L12 Pt3In, +1.6% uniaxial deformation along [110] by DFT (LDA) => density of states within about 0.2 eV of the Fermi level 0.735 states/eV per atom, mean Fermi velocity 4.013 10⁵ m/s, energy relative to the unstrained cell 2.665 meV/atom, uniaxial stress, positive in tension 3.025 GPa